First-principles data

the Sr-Cu-Zn compound SrCu₄Zn₈ (I4/mmm) was studied in DFT (r2SCAN), where its width of the energy range where the principal components of Re ε differ in sign equals 0.00 eV and its mean imaginary part of the interband dielectric function from 800 to 2500 nm equals 57.
Within r2SCAN+rVV10, sodium barium arsenide (NaBaAs₂) (Pnma) is found to have a width of the energy range where the principal components of Re ε differ in sign of 1.24 eV and a mean imaginary part of the interband dielectric function from 800 to 2500 nm of 2.6.
Within DFT (r2SCAN), La7Co2Ag2 (Imm2) is found to have a width of the energy range where the principal components of Re ε differ in sign of 0.00 eV and a mean imaginary part of the interband dielectric function from 800 to 2500 nm of 52.
Within DFT (r2SCAN), the La-Cu-Ga compound LaCu₂Ga₂ (I4/mmm) is found to have a width of the energy range where the principal components of Re ε differ in sign of 0.00 eV and a mean imaginary part of the interband dielectric function from 800 to 2500 nm of 29.
Within DFT (r2SCAN), the Ba-La-Co compound BaLa₈Co₄ (I4/m) is found to have a width of the energy range where the principal components of Re ε differ in sign of 0.00 eV and a mean imaginary part of the interband dielectric function from 800 to 2500 nm of 44.
calcium palladium copper silicide (CaPdCuSi₂) (I4̄m2) was studied in DFT (r2SCAN), where its width of the energy range where the principal components of Re ε differ in sign equals 0.00 eV and its mean imaginary part of the interband dielectric function from 800 to 2500 nm equals 23.
Within DFT (r2SCAN), the La-Rh-Al compound LaRh₂Al₁₀ (Cmcm) is found to have a width of the energy range where the principal components of Re ε differ in sign of 0.00 eV and a mean imaginary part of the interband dielectric function from 800 to 2500 nm of 47.
Within DFT (r2SCAN), the W-Ru compound WRu₃ (P6̄m2) is found to have a width of the energy range where the principal components of Re ε differ in sign of 0.00 eV and a mean imaginary part of the interband dielectric function from 800 to 2500 nm of 54.
calcium palladium nitride (Ca₄Pd₂N) (I4/mmm) was studied in DFT (r2SCAN), where its width of the energy range where the principal components of Re ε differ in sign equals 0.00 eV and its mean imaginary part of the interband dielectric function from 800 to 2500 nm equals 5.2.
strontium rhodium gallium arsenide (Sr₂Rh₄GaAs₃) (P4̄m2) was studied in DFT (r2SCAN), where its width of the energy range where the principal components of Re ε differ in sign equals 0.00 eV and its mean imaginary part of the interband dielectric function from 800 to 2500 nm equals 38.
Within DFT (r2SCAN), barium gold aluminum silicide (Ba₂Au₄AlSi₃) (P4̄m2) is found to have a width of the energy range where the principal components of Re ε differ in sign of 0.00 eV and a mean imaginary part of the interband dielectric function from 800 to 2500 nm of 24.
the Ca-Pd-Ag-Zn compound CaPdAgZn (R3m) was studied in DFT (r2SCAN), where its width of the energy range where the principal components of Re ε differ in sign equals 0.00 eV and its mean imaginary part of the interband dielectric function from 800 to 2500 nm equals 21.
Within DFT (r2SCAN), the Y-Pt-Zn compound YPtZn₁₁ (C2/m) is found to have a width of the energy range where the principal components of Re ε differ in sign of 0.00 eV and a mean imaginary part of the interband dielectric function from 800 to 2500 nm of 49.
copper silicide (Cu₂Si) (Cm) was studied in DFT (r2SCAN), where its width of the energy range where the principal components of Re ε differ in sign equals 0.00 eV and its mean imaginary part of the interband dielectric function from 800 to 2500 nm equals 54.
the Mg-Pd-Bi compound Mg₈Pd₂Bi (C2/m) was studied in DFT (r2SCAN), where its width of the energy range where the principal components of Re ε differ in sign equals 0.00 eV and its mean imaginary part of the interband dielectric function from 800 to 2500 nm equals 45.
Sc4Pt3 (R-3) was studied in DFT (r2SCAN), where its width of the energy range where the principal components of Re ε differ in sign equals 0.00 eV and its mean imaginary part of the interband dielectric function from 800 to 2500 nm equals 46.
Cu8ZnAl2 (P-1) was studied in DFT (r2SCAN), where its width of the energy range where the principal components of Re ε differ in sign equals 0.00 eV and its mean imaginary part of the interband dielectric function from 800 to 2500 nm equals 11.
Co2Se (Cmcm) was studied in r2SCAN+rVV10, where its width of the energy range where the principal components of Re ε differ in sign equals 0.00 eV and its mean imaginary part of the interband dielectric function from 800 to 2500 nm equals 22.
In (R-3m) was studied in DFT (r2SCAN), where its width of the energy range where the principal components of Re ε differ in sign equals 0.00 eV and its mean imaginary part of the interband dielectric function from 800 to 2500 nm equals 67.
Within DFT (r2SCAN), the Ca-Au-Zn compound Ca₂Au₄Zn₃ (Cmce) is found to have a width of the energy range where the principal components of Re ε differ in sign of 0.00 eV and a mean imaginary part of the interband dielectric function from 800 to 2500 nm of 56.
Within DFT (r2SCAN), yttrium ruthenium platinum carbide (Y₂RuPtC) (P4/mmm) is found to have a width of the energy range where the principal components of Re ε differ in sign of 0.00 eV and a mean imaginary part of the interband dielectric function from 800 to 2500 nm of 28.
calcium zinc gallium germanide (Ca₂Zn₄Ga₃Ge) (P4̄m2) was studied in DFT (r2SCAN), where its width of the energy range where the principal components of Re ε differ in sign equals 0.00 eV and its mean imaginary part of the interband dielectric function from 800 to 2500 nm equals 23.
ordered In₀.₇₅Ga₀.₂₅ (Pmmn) was studied in DFT (r2SCAN), where its width of the energy range where the principal components of Re ε differ in sign equals 0.00 eV and its mean imaginary part of the interband dielectric function from 800 to 2500 nm equals 88.
Within DFT (r2SCAN), the Hf-Pt-Cu compound HfPt₂Cu (I4/mmm) is found to have a width of the energy range where the principal components of Re ε differ in sign of 0.28 eV and a mean imaginary part of the interband dielectric function from 800 to 2500 nm of 10.
Within DFT (r2SCAN), the Ba-Ir-In compound BaIrIn₆ (P4/mmm) is found to have a width of the energy range where the principal components of Re ε differ in sign of 0.00 eV and a mean imaginary part of the interband dielectric function from 800 to 2500 nm of 34.
Within DFT (r2SCAN), the Ca-Ni-Cu compound CaNiCu₂ (R3m) is found to have a width of the energy range where the principal components of Re ε differ in sign of 0.00 eV and a mean imaginary part of the interband dielectric function from 800 to 2500 nm of 13.
Within DFT (r2SCAN), the Sr-Ir-In-Sn compound SrIrInSn (R3m) is found to have a width of the energy range where the principal components of Re ε differ in sign of 0.00 eV and a mean imaginary part of the interband dielectric function from 800 to 2500 nm of 18.
SbTe₂Y₃ (P3̄m1) was studied in r2SCAN+rVV10, where its width of the energy range where the principal components of Re ε differ in sign equals 0.00 eV and its mean imaginary part of the interband dielectric function from 800 to 2500 nm equals 1.2.
the Pr-Pt-In compound Pr₂Pt₂In (P4/mbm) was studied in DFT (r2SCAN), where its width of the energy range where the principal components of Re ε differ in sign equals 0.00 eV and its mean imaginary part of the interband dielectric function from 800 to 2500 nm equals 40.
CaZr2Rh3 (P4/mmm) was studied in DFT (r2SCAN), where its width of the energy range where the principal components of Re ε differ in sign equals 0.00 eV and its mean imaginary part of the interband dielectric function from 800 to 2500 nm equals 35.
Within DFT (r2SCAN), the Ca-Ag-Zn compound Ca₂AgZn (P4/mmm) is found to have a width of the energy range where the principal components of Re ε differ in sign of 0.00 eV and a mean imaginary part of the interband dielectric function from 800 to 2500 nm of 6.7.
Within DFT (r2SCAN), the Pt-Ag-Zn compound Pt₄AgZn₈ (Pmm2) is found to have a width of the energy range where the principal components of Re ε differ in sign of 0.00 eV and a mean imaginary part of the interband dielectric function from 800 to 2500 nm of 43.